Computed values

r²SCAN run on TiSi2 (titanium disilicide) (#180), C40 structure, uniaxial tension along [2-1-10], all other stress components relaxed finished: d(Si–Si) (most elongated Si–Si bond, tensile strain ε = 0%) = 2.760 angstrom, d(Si–Si) (most elongated Si–Si bond, tensile strain ε = 1%) = 2.785 angstrom, d(Si–Si) (most elongated Si–Si bond, tensile strain ε = 2.5%) = 2.825 angstrom, d(Si–Si) (most elongated Si–Si bond, tensile strain ε = 5%) = 2.894 angstrom, d(Si–Si) (most elongated Si–Si bond, tensile strain ε = 7.5%) = 2.967 angstrom, d(Si–Si) (most elongated Si–Si bond, tensile strain ε = 10%) = 3.050 angstrom